According to DFT (r2SCAN), diffusion of interstitial Ar in tungsten(IV) selenide in P63/mmc, No. 194 (bulk 2H, neutral charge state) (remark: r2SCAN's barrier changed by -0.32 eV from the smaller supercell to the larger, so it may not be converged in the cell's size) has a migration energy barrier E_m parallel to the (0 0 1) plane of 1.60 eV.
At the r2SCAN with HSE06 band edges level, Cu on the Al site (Cu_{Al}) in Al2CuAgS4 in I-42m, No. 121 shows a number of singly occupied orbitals in the +2 charge state of 4, a number of singly occupied orbitals in the 0 charge state of 2, a number of singly occupied orbitals in the -1 charge state of 1 and a number of singly occupied orbitals in the -2 charge state of 0.00.